Calculations on Ti2WN3 (Immm) with SevenNet-l3i5 (machine-learned potential) yield a volume of 9.8 Å³ per atom.

Calculations on LaLuF6 (P2/m) with PBEsol yield a calculated minimum direct band gap of 6.360 eV.

With SevenNet-0 (machine-learned potential), we obtain for WCrSiN (Pmm2) (remark: doubtful: it relaxed to a cell whose proportions differ from the given one's by over 8%) a frequency of the lowest Γ-point optical mode (negative values denote imaginary frequencies) of 84.97 1/cm.

With PBEsol, we obtain for bcc chromium metal (remark: doubtful) a density of electronic states g(E) within roughly 0.2 eV on either side of the Fermi level of 0.688 states/eV per atom, a mean carrier speed at the Fermi energy of 5.481 10⁵ m/s, an arithmetic mean of the Voigt and Reuss shear moduli of 127.7 GPa, an E_VRH of 333.8 GPa, an elastic stiffness c11 of 550.2 GPa and an elastic stiffness c12 of 157.9 GPa. In experiments on Cr (Im-3m), the shear modulus is 115 GPa (polycrystal, 298 K), the Young's modulus is 279 GPa (bcc), the C11 is 339.8 GPa (bcc, 298 K) and the C12 is 66 GPa (single crystal).

With LDA, we obtain for 1T-SnSSe ((0001) biaxial strain, ε = +1.5%) (remark: without LO-TO splitting) a highest optical phonon frequency at Γ of 299 1/cm.

With mBJ, we obtain for LaScNb2O8 (I-4) ([001] axis strained by +3%, remaining dimensions unchanged) (remark: doubtful) a hole eff. mass (directional harmonic avg.) of 1.998 m₀.

With SevenNet-l3i5 (machine-learned potential), we obtain for Ta2CuNiAl8 (P4/mmm) a frequency of the lowest Γ-point optical mode (negative values denote imaginary frequencies) of 49.61 1/cm.

Calculations on Ge4SSe2Te (Pm) ((001) biaxial strain, ε = -1%) with LDA yield an average electron effective mass of 0.23 m₀.

Calculations on Zn4S3Se (P3m1) with MACE-MPA-0 (machine-learned potential) yield a volume of 21.1 Å³ per atom.

Calculations on Al3AsSb2 (P3m1) ((10-10) biaxial strain, ε = -1%) with GW (G0W0@PBE) yield a calculated minimum direct band gap of 1.093 eV.

Calculations on YGa2AlN4 (Pm) with HSE03 yield a calculated minimum direct band gap of 2.929 eV.

With PBEsol, we obtain for Si7C (Cm) a D_calc of 2.515 g/cc, an average nearest-neighbor distance of 2.135 Å, an a-axis lattice constant of 13.59 Å, a cell length b of 3.625 Å, a c lattice constant of 6.296 Å and an interaxial angle β in the conventional cell of 117.4 °.